With DFT (r2SCAN), we obtain for YRbO2 (space group R-3m) a bulk modulus B of 88 GPa.
With DFT (r2SCAN), we obtain for InAuRhMg (space group P4mm) a bulk modulus B of 120 GPa.
With DFT (r2SCAN), we obtain for InPd6Ca (space group P-6m2) a bulk modulus B of 131 GPa.
With DFT (r2SCAN), we obtain for Ga9HfSc2 (space group P4/mmm) a bulk modulus B of 90 GPa.
With DFT (r2SCAN), we obtain for InCo4Se8 (space group F-43m) a bulk modulus B of 68 GPa.
Calculations on ZnIrCa6 (space group Amm2) with DFT (r2SCAN) yield a bulk modulus B of 26 GPa.
Calculations on K2CrH2F8 (space group P21/c) with r2SCAN+U yield a bulk modulus B of 19 GPa.
Calculations on Al2PrSi2 (space group P-3m1) with DFT (r2SCAN) yield a bulk modulus B of 80 GPa.
With r2SCAN+rVV10, we obtain for ordered CdTe0.5Se0.5 (space group I-42d) a bulk modulus B of 48 GPa.
With DFT (r2SCAN), we obtain for Cu10Te4S13 (space group Cm) a bulk modulus B of 44 GPa.
Calculations on ScFeSr2O5 (space group Cmc21) with r2SCAN+U yield a bulk modulus B of 110 GPa.
Calculations on Pd2YO4 (space group I41/a) with DFT (r2SCAN) yield a bulk modulus B of 175 GPa.
With DFT (r2SCAN), we obtain for CuYb2Ge6 (space group C2/m) a bulk modulus B of 76 GPa.
With DFT (r2SCAN), we obtain for PdSrBaF6 (space group Aea2) a bulk modulus B of 66 GPa.
Calculations on Ga3PtMg3 (space group C2/m) with DFT (r2SCAN) yield a bulk modulus B of 64 GPa.
Calculations on barium yttrium oxide (space group Cmcm) with DFT (r2SCAN) yield a bulk modulus B of 123 GPa.